Within DFT (r2SCAN), MoRu3Si4 (R3) (spin-orbit: if heavy) is found to have a r2SCAN square-wire resistivity ρ (w = 8 nm, T = 300 K, any SOC correction included) of 124.9 uOhm cm.

Within Boltzmann equation in PET-MAD, on a structure that the potential relaxed and DFT didn't, BaCdSnP2 (#9) (temperature: 300) is found to have an off-diagonal share of the lattice thermal conductivity at room temperature in an MLIP-based BTE calculation of 2.80 %, a relative contribution of four-phonon processes to the scattering of heat-carrying modes at room temperature, from the Boltzmann transport equation with a machine-learned potential of 5.9 %, a phonon mean free path at 50% cumulative lattice thermal conductivity at room temperature (BTE, machine-learning potential) of 65.6 nm, a 300 K lattice thermal conductivity (LTC) along a from the Peierls–Boltzmann equation using a machine-learned potential of 3.64 W/mK, a MLIP-based phonon thermal conductivity in the b direction at room temperature from Boltzmann transport theory of 3.16 W/mK and a lattice thermal conductivity κL in the c direction at room temperature from the phonon BTE with a machine learning interatomic potential of 3.04 W/mK.

Rb3CuO2F2 (#63) was studied in r2SCAN+rVV10, where its magnetic moment per atom equals 0.00 μ_B/atom.

Within r2SCAN+rVV10, the Cs2MgGeTe4(301) surface (#121) is found to have a γ_surf of 0.35 J/m².

MgGe4S2 (#10) was studied in HSE06+D3, where its computed band gap equals 0.87 eV.

Bi2SeS2 (#62) was studied in perturbation theory (r2SCAN), where its optical dielectric constant (AMSET input) equals 12.5.

Within DFT (r2SCAN), Li2CuVSe2S2 (#31) is found to have a modulus of elasticity in shear of 13 GPa and a Young's modulus of 34 GPa.

KF (P63/mmc) was studied in hybrid DFT (HSE06), where its computed lowest direct bandgap equals 8.02 eV. Measurements on KF (rock salt, Fm-3m) find a band gap of 10.8 eV (mostly low-temperature values).

MoReO6 (#225) was studied in r2SCAN+U, where its ρ_calc equals 5.87 g/cm^3, its formation energy ΔEcp relative to the most competing phases equals 26 meV per atom and its total DOS at the Fermi energy equals 0.16 per eV per atom.

413 MAX phase AlTi4N3 was studied in DFT (r2SCAN), where its ρ_calc equals 4.81 g/cm^3, its formation energy ΔEcp relative to the most competing phases equals -23 meV per atom, its cohesive energy equals 6.23 eV atom⁻¹ and its total DOS at the Fermi energy equals 0.15 per eV per atom. Measurements on it find a density of 4.6 g/cm³ (polycrystal, under 1 vol% TiN).

Within r2SCANh, Li3Ta3OS2F12 (#9) is found to have a static εr of 6.5.

BiSn2O6 (P42/mnm) was studied in a learned potential, on a structure that the potential relaxed and DFT didn't, where its mean atomic volume of the structure optimised with a machine-learned potential and not with DFT equals 12.84 Å³/atom, its formation energy from a machine-learning potential on its own relaxed structure without DFT relaxation equals -1.569 eV atom⁻¹ and its MLP-predicted formation energy with respect to competing phases for a structure relaxed by the MLP only, without DFT equals 108 meV per atom.

the Cu5Al9TiS20(112) surface (#12) was studied in DFT (r2SCAN), where its γ_surf equals 0.64 J/m².

Within DFT (r2SCAN), Sr2SnO4 (#189) is found to have a magnetic moment per atom of 0.00 μ_B/atom.

Within AMSET without the carriers' screening of phonons (r2SCAN's bands fitted to HSE06's, with spin-orbit coupling), In4S3 (Pnnm) (temperature: 600, bands: hse06, carriers: holes, doping: 19) is found to have a thermoelectric power from AMSET for 10¹⁹ holes/cm³ at 600 K of 331 uV/K, a maximum p-type power factor at 600 K from AMSET of 4.0 μW/(cm K²), a (S²σ)_max for hole doping along the highest-PF axis (AMSET, T = 600 K) of 5.8 μW/(cm K²), a best-to-worst-axis S²σ ratio at 600 K from AMSET, at the hole concentration that maximises the best-axis S²σ of 2.7 and a maximum p-type thermoelectric figure of merit at 600 K (assumed κL) of 0.22.

Within r2SCAN+rVV10, the (0001) surface of GaSe (P-3m1) is found to have a γ_surf of 0.12 J/m².